Simulation summary

Within harmonic transition-state theory on rev-vdW-DF2, splitting of chemisorbed SiI3 into adsorbed SiI2 and an iodine adatom on Si-terminated Mo3Si(110) (remark: this method missed its lab check on barriers) is found to have a log10 of the forward rate coefficient in s⁻¹ at 200 °C of 11.0, a log10 of the forward rate coefficient in s⁻¹ at 300 °C of 11.3, a log10 of the forward rate coefficient in s⁻¹ at 400 °C of 11.5 and a log10 of the site-normalized backward rate constant in s⁻¹ at unit coverages, 300 °C of 9.5.
Within ωB97X-D3(BJ), gaseous InMe(SiMe3) (name: methyl(trimethylsilyl)indium) is found to have a zero point energy (ZPE) of 3.987 eV.
Within r2SCAN+rVV10, Ti(NMe2)4 adsorbed on a free monolayer of MoS2 (coverage 0.72 per nm², intact) is found to have a net charge of the adsorbed species by Bader partitioning of 0.04 e and a vacuum level shift upon adsorption of -0.23 eV.
Within rev-vdW-DF2, CH3Cl_ads on molybdenum (110) (remark: this method missed its lab check on binding energies) is found to have a Gibbs free energy change on adsorption (harmonic) at 200 °C and 10 Pa of 0.41 eV, a Gibbs free energy change on adsorption (harmonic) at 300 °C and 10 Pa of 0.63 eV and a Gibbs free energy change on adsorption (harmonic) at 400 °C and 10 Pa of 0.85 eV.
Within r2SCAN + Boltzmann transport with a constant mean free path, Nb5Sb4 (I4/m) (r2SCAN structure) (remark: not checked against measurements) is found to have a three-axis-averaged transverse orbital Δρ/ρ(0) at Bℓ = 100 T nm (ℓ the mean free path) of 3.6 %, a three-axis-averaged transverse orbital Δρ/ρ(0) at Bℓ = 1000 T nm (ℓ the mean free path) of 93 %, a three-axis-averaged longitudinal orbital magnetoresistance at Bλ = 100 T·nm of 3.0 % and a three-axis-averaged longitudinal orbital magnetoresistance at Bλ = 1000 T·nm of 59 %.
Within r2SCAN on HSE06 geometries, tungsten incorporated on the indium sublattice neighboring an indium vacancy defect in IGZO (P2/m) (Ga and Zn ordered in rows, charge +1, spin 1/2, on the In site with 6 O at a mean 2.19 Å and the In site with 6 O at a mean 2.19 Å, about C1 symmetry, nucleus: In with 6 O at 2.12 to 2.25 Å, 2.22 Å from the atom with the most spin) is found to have an e²Qq/h of ¹¹⁵In of 149 MHz and a net spin within the atom's Voronoi cell of -0.006 electrons.
a single Ir adatom at an A-type step on Ir(111) was studied in transition-state theory on PBEsol with r2SCAN+rVV10's prefactor (remark: the same calculation in r2SCAN+rVV10 missed its lab check on barriers), where its single-path hop rate of a step-attached adatom along the step foot at 25 °C equals 2.6e-09 s⁻¹, its single-path hop rate of a step-attached adatom along the step foot at 100 °C equals 4.7e-05 s⁻¹, its single-path hop rate of a step-attached adatom along the step foot at 250 °C equals 3.4 s⁻¹ and its single-path hop rate of a step-attached adatom along the step foot at 400 °C equals 1700 s⁻¹.
The etch reaction MgO(s) + 2 HCOOH(g) → Mg(HCOO)2(g) + H2O(g) of MgO bulk (Fm-3m) was studied in rev-vdW-DF2//r2SCAN+rVV10 (remark: only r2SCAN+rVV10 has a lab check's verdict), where its net reaction energy per atom removed equals 0.85 eV.